First-principles data

compound	symmetry	functional	remark	formation enthalpy [eV/atom]	measured
monoclinic TiMoSn2S8	P2/m	BEEF-vdW	doubtful: it includes the strain energy of another functional's geometry	-0.61	-
orthorhombic La3Pd2Ge2	Immm	HSE06 hybrid DFT	-	-0.98	-
orthorhombic NbCu2CoAl2	Pmma	SevenNet-0 (machine-learned potential)	-	-0.27	-
monoclinic Mo2Ni7	C2/m	BLYP	doubtful: it includes the strain energy of another functional's geometry	0.02	-
triclinic C14H4F6N4	P-1	rVV10	-	-0.48	-
hexagonal Hf6CoS2	P-62m	r²SCAN+rVV10	-	-0.77	-
Na2TlInI4	Imma	SCAN	doubtful: it includes the strain energy of another functional's geometry	-1.13	-
monoclinic BaLaNiSbO6	Cm	r2SCAN meta-GGA	doubtful: it includes the strain energy of another functional's geometry	-2.49	-
C16H4F6N2S2	P-1	r2SCAN meta-GGA	doubtful: it includes the strain energy of another functional's geometry	-0.38	-
Rh3VAs4	Pm	MACE-MPA-0 (machine-learned potential)	-	-0.49	-
tetragonal Hf5Se4	I4/m	SevenNet-l3i5 (machine-learned potential)	-	-1.01	-
tetragonal Ba2Mg5Si3	P4mm	WC	-	-0.31	-
monoclinic HfZr2PtS8	P2/m	r²SCAN+D3(BJ)	-	-1.49	-
PbMgS2	I-42d	DFT-LDA	doubtful: it includes the strain energy of another functional's geometry	-0.88	-
rhombohedral CdInSbS	R3m	DFT (PBEsol)	-	-0.28	-
monoclinic Zn3Hg3Se5Te	C2/m	BLYP	doubtful: it includes the strain energy of another functional's geometry	-0.22	-
tetragonal TiHfIn	P4/nmm	r2SCAN meta-GGA	-	-0.02	-
Pb2CrWO6	Fm-3m	r2SCAN meta-GGA	-	-1.89	-
trigonal NaHg2LaP2	P-3m1	DFT-LDA	doubtful: it includes the strain energy of another functional's geometry	-0.44	-
monoclinic AgCu7	P2/m	vdW-DF-C09	doubtful: it includes the strain energy of another functional's geometry	0.07	-
monoclinic C14H10N2	P2_1/c	PBEsol+D3	-	0.03	-
monoclinic AuAsSe4	C2/c	HSE06 hybrid DFT	-	0.02	-
tetragonal Cu3Sn	I4/mmm	PET-MAD-S 1.6 (machine-learned potential)	-	0.07	Cu3Sn (ε): formation enthalpy = -31 kJ/mol (298 K)
monoclinic ScBiO3	C2/m	DFT-LDA	doubtful: it includes the strain energy of another functional's geometry	-2.67	-